First-principles data

Sr2YMn2GaO7 (Ima2, no. 46) was studied in r²SCAN+U, where its mean atomic volume equals 14.0 Å^3/atom.